Calculated properties

Q: What does DFT-PBEsol give for MgGe$_{4}$O$_{9}$ [#5]?
A: The E$_{form}$ is -1.80 eV per atom.

Q: What does AM05 give for KInC$_{2}$O$_{6}$ [#148] (remark: doubtful: it includes the strain energy of another functional's geometry)?
A: The E$_{form}$ is -1.61 eV per atom.

Task: estimate the MACE-MPA-0 (machine-learned potential) result for Hf$_{3}$GeC [#63].
Answer: E$_{form}$ -0.83 eV per atom

Task: estimate the optB86b-vdW result for ordered PtTe$_{0.25}$S$_{0.75}$ [#6] (remark: doubtful: it includes the strain energy of another functional's geometry).
Answer: E$_{form}$ -0.18 eV per atom